Computed values

With HSE12s, we obtain for WIr2Co (space group Ama2) a calculated band gap of 0.00 eV.
With DD-RSH-CAM+SOC, we obtain for Sb2Se2Te (space group R-3m) (+2% [11-20] uniaxial strain) a calculated band gap of 0.47 eV.
Calculations on NiPdGe2 (space group P21/m) with HSE06 yield a calculated band gap of 0.00 eV.
With MVS, we obtain for Cr5Ge3C (space group P63/mcm) (-3.6% [0001] uniaxial strain) a calculated band gap of 0.00 eV.